First-principles data

## P21/c-phase ZrO2 with 3.12% of the cation sites taken by Gd and 1.56% of the anion sites taken by F, stress-free, one quasi-random Zr31GdO63F cell
HSE06 results
remark: not checked against measurements
mean optical dielectric constant: 4.47

## amorphous HfO2 with 6.7 OH per nm², reaction [C4H10N]* + Hf(NMe2)4 → NMe2* + [C4H10N]Hf(NMe2)3 (Hf(NMe2)4 = tetrakis(dimethylamido)hafnium) at a full inhibitor layer of butylamine (bound by BuNH2 + OH* → C4H10N* + H2O; 4.2 per nm²), less one molecule per cell,, 1.19 nm² cell, gas at 10 Pa
transition-state theory on ωB97M-V//r²SCAN+rVV10 results
remark: not checked against measurements; from a constrained structure, not a true saddle; in the adsorbed product the ligand only bridges to the surface; one patch of a glass that a learned potential made; the constraint may raise the top; the products lie above the transition state; with estimated vibrations
log10 of the net rate per site in s⁻¹ at 150 °C, ignoring competing reactions: -5.4
log10 of the net rate per site in s⁻¹ at 250 °C, ignoring competing reactions: -5.8
log10 of the net rate per site in s⁻¹ at 350 °C, ignoring competing reactions: -6.1

## Al on In's site near the interface of amorphous Al2O3 on amorphous In3GaZn2O8, 0.1 Å into the amorphous Al2O3 from interface 1
r²SCAN results
remark: one site in one model; shallow levels aren't counted
energetically favored charge state with the Fermi level at the top of the valence band of amorphous In3GaZn2O8: 2 e
equilibrium charge state at EF = EC in a-In3GaZn2O8: 0.00 e

## a-Ga2O3, Ga atom (with a share of the trapped electrons; neighbours O at 1.88, 1.90 and 1.91 Å; nearest metal Ga at 2.49 Å; 3.48 Å from the defect) at interstitial H (charge -1; as a hydroxyl; nearest metals Ga at 2.6 Å, Ga at 2.6 Å, Ga at 2.8 Å, Ga at 2.8 Å and Ga at 2.9 Å)
LAK on r²SCAN geometries results
remark: such values missed their lab check; a learned potential made the glass; metals trap two of the electrons, and in HSE06 such forms are almost never as stable as charge +1
gallium-71 quadrupolar coupling C_Q: -26.2 MHz
EFG tensor asymmetry: 0.50

## Y-terminated D019 Al3Y(10-10) with a flat, clean surface, cut with its top layer 0.24 Å above the next (Al) layer, primitive surface cell
r²SCAN results
change in the topmost interlayer distance, relative to its unrelaxed value: -76.7 %

## regular network In-O bond near the interface of a-InGaZnO4 with an a-Al2O3 overlayer, 3.3 Å into the amorphous InGaZnO4 from interface 2, total charge 0, reaction: In-O + H2 → In-H + H-O
r²SCAN+rVV10 + transition-state theory with a kT/h prefactor results
remark: one path at one site in one model; may include a change elsewhere in the stack; the products have a lower arrangement; not checked against measurements
log10 k_−1 (k_−1 in s⁻¹, reverse step, ZPE-corrected) at 125 °C: 10.9
log10 k_−1 (k_−1 in s⁻¹, reverse step, ZPE-corrected) at 400 °C: 11.9

## amorphous SiO2 with 4.1 OH per nm², Hf atom (bonded to 4 O, and to O of the surface) of intact adsorbed Hf(OMe)4, coverage 0.69 per nm²
PBEsol ΔSCF on r²SCAN+rVV10 geometries results
remark: its lab check passed, but had no case like this; one small patch, and a learned potential made the glass; the surface is metastable, as it has a lower form; its calibration, in a metal, may not carry over; less sure for a transition metal in a compound
Hf 4f7/2 BE (vs. E_vac of the adsorbate-free surface, one-point calibration to experiment): 21.61 eV

## amorphous Si3N4 film surface with NH2 and NH site densities of 4.3 and 4.3 nm⁻², respectively, reaction N-H* + Ru(tmm)(CO)3 → N-Ru(CO)3(tmm·H)* (Ru(tmm)(CO)3 = tricarbonyl(trimethylenemethane)ruthenium) at a full inhibitor layer of HCOOH (bound by HCOOH + NH2* → CHO2* + NH3; 4.3 per nm²), 1.16 nm² cell
ωB97M-V//r²SCAN+rVV10 results
remark: not checked against measurements; from a constrained structure, not a true saddle; its edge-sharing tetrahedra may be unusually reactive; one patch of a glass that a learned potential made; the slab has a lower form; the true top may be higher
saddle-point energy relative to the isolated reactants: 0.92 eV
reaction barrier from the adsorbed state: 1.59 eV
increase in TS energy caused by the inhibitor, relative to the uninhibited surface, each at its best site: 0.37 eV

## pair of adjacent Se vacancies in the same plane of a freestanding puckered SnSe monolayer
HSE06 results
remark: not checked against measurements
binding energy of the complex (positive = bound) for neutral pair from neutral constituents: 0.28 eV

## polar o-ZrO2 co-doped on the cation sublattice with La (3.12%) and Nb (3.12%), stress-free, one quasi-random Zr30LaNbO64 cell
r²SCAN+rVV10 results
volume/cation: 34.21 Å3
mean polar displacement of the anions from their fluorite sites: 0.285 angstrom

## silver replacing aluminum at a Σ5 (310)[001] symmetrical tilt boundary in CsCl-structured NiAl, 1.29 solute atoms per nm²
r²SCAN results
remark: not checked against measurements
segregation energy at the most favourable site relative to the corresponding bulk NiAl site, negative if bound: -0.70 eV

## amorphous In-Zn oxide (In:Zn = 2:1), O atom (neighbours Zn at 2.01 Å (which has 4 O), In at 2.11 Å (5 O), In at 2.11 Å (6 O); 2.48 Å from the defect) at an O vacancy holding one H (charge -1; as H on metal; the missing O was bonded to 3 In and 1 Zn; nearest metals Zn at 1.8 Å, In at 1.8 Å, In at 2.2 Å, Zn at 2.9 Å and In at 3.2 Å)
r²SCAN results
remark: such values missed their lab check; a learned potential made the glass; it may ionize in a larger cell; metals trap two of the electrons, and in HSE06 such forms are almost never as stable as charge +1; the sign means little, as η is near 1
oxygen-17 quadrupolar coupling C_Q: -3.82 MHz
EFG tensor asymmetry: 0.95

## Si-H bond cleavage in SiH(GeH3)F-H (SiGe cluster model) by aqueous OH⁻, 3 further explicit waters, etchant at 1 mol/L, associative path
ωB97M-V/SMD//B3LYP-D4 results
remark: this method missed its lab check
E_elec(RC) rel. to isolated reactants: -19.5 kJ/mol
electronic energy of formation of the first intermediate (adduct) from the isolated reactants: -94.0 kJ/mol
electronic energy of the second intermediate (bond cleaved, new group on the central atom) relative to the separated reactants: -32.9 kJ/mol
electronic energy of the third transition state (hydrogen transfer) with respect to the separated reactants: -28.6 kJ/mol
electronic energy of the product complex relative to the isolated reactants: -138.3 kJ/mol

## isolated MgO(110) slab of 10 cation planes built from the B1 (Fm-3m) phase, 2×2 cell, with 5 HF taken up on each face per 50 Å² cell
r²SCAN+rVV10 results
remark: not checked against measurements
avg. bond length of surface F (CN = 2): 1.89 angstrom
mean Bader charge qB of μ_2-F at the surface: -0.86 e
avg. bond length of surface F (CN = 4): 2.04 angstrom
mean Bader charge qB of μ_4-F at the surface: -0.89 e
mean bond distance from surface OH to its 2 neighbouring cations: 1.93 angstrom
mean net Bader charge of OH bridging 2 cations at the surface: -0.80 e

## Si, substitutional niobium dopant (NbSi), charge 0, spin 1/2, about D2d symmetry, nucleus: Si with 4 Si at 2.35 to 2.36 Å, 7.7 Å from the atom with the most spin, mean of 8 alike
PBEsol on HSE06 geometries results
remark: the isotropic part lacks core polarization
²⁹Si isotropic hf coupling (Axx + Ayy + Azz)/3: -2.23 MHz
axial spin-dipolar term b of the ²⁹Si A-tensor (A∥ = a_iso + 2b): 0.09 MHz

## cyclo[CH(SiH2)CHCHCHCH] adsorbed on Si-terminated CoSi2(111)
r²SCAN+rVV10//rev-vdW-DF2 results
remark: the same calculation in rev-vdW-DF2 missed its lab check
E_form (ref. SiH4(g), CH4(g), H2(g)): 5.15 eV